With DLPNO-CCSD(T)/CBS//B3LYP-D4 plus ωB97M-V/SMD solvation, we obtain for the aqueous reaction H3PO4 + [Si(OH)3(OGa(OH)3)]⁻ → [P(O)(OH)2(OGa(OH)3)]⁻ + Si(OH)4 (in pure water, 1 M undissociated molecules, continuum solvation only) (remark: checked against only a few measurements) a free-energy change ΔG from reactants to products at 25 °C of -35.7 kJ mol⁻¹.